First-principles data

rhombohedral Mg4N8Si3Sn [R3m]
functional: HSE06
remark: doubtful: it includes the strain energy of another functional's geometry
formation energy referenced to the R3m phases of MgSnN2 and MgSiN2: 16.81 meV atom⁻¹